[DFT-r2SCAN] intermetallic CrMn₂Pt₉ (No. 123): sizes of spin moments (with spin-orbit coupling, Cr) = 2.99 μB, sizes of spin moments (with spin-orbit coupling, Mn) = 4.08 μB
[r2SCAN+U] potassium lithium plutonium chloride (KLiPuCl₆) (No. 163): sizes of spin moments (with spin-orbit coupling, Pu) = 3.68 μB, net spin moment (with spin-orbit coupling) = 3.86 μB per formula unit
[DFT-r2SCAN] sodium gold oxide (NaAu₂O₄) (No. 88): sizes of spin moments (with spin-orbit coupling, O) = 0.16 μB, net spin moment (with spin-orbit coupling) = 0.95 μB per formula unit
[DFT-r2SCAN] intermetallic Ta₃V₄Sn (No. 123): sizes of spin moments (with spin-orbit coupling, V) = 1.28 μB
[r2SCAN+rVV10] rubidium barium uranium telluride (Rb₃Ba₂UTe₆) (No. 12): sizes of spin moments (with spin-orbit coupling, U) = 1.52 μB
[r2SCAN+U] Mg2ScWO6 (P1): sizes of spin moments (with spin-orbit coupling, W) = 0.39 μB
[r2SCAN+U] lanthanum cobalt tin oxide (La₂CoSnO₆) (No. 12): sizes of spin moments (with spin-orbit coupling, Co) = 2.60 μB
[DFT-r2SCAN] EuBi₂O₄At (No. 123): sizes of spin moments (with spin-orbit coupling, Eu) = 6.03 μB